First-principles data

| Crystal | Space group | System | Functional | Ionization energy [eV] |
|---|---|---|---|---|
| SrHfSnS4 | Pnma | (100) surface | r²SCAN+rVV10 | 5.16 |
| radium titanium oxide Ra2TiO4 | P21/c | (0 0 1) facet | r²SCAN | 4.37 |